compound, method, remark, result
amorphous titanium zirconium oxide (Zr/(Ti+Zr) = 0.4), r²SCAN+rVV10, a learned potential made the glass; this method failed its lab check; its conductivities tend to be low, diffuson thermal conductivity (Allen-Feldman) at 300 K 1.12 W/(m K); thermal diffusivity at 300 K 0.426 mm²/s
amorphous Si59Ba28Mg13 oxide, r²SCAN+rVV10, a learned potential made the glass; this method failed its lab check; its conductivities tend to be low, AF thermal conductivity at 600 K 0.690 W/(m K)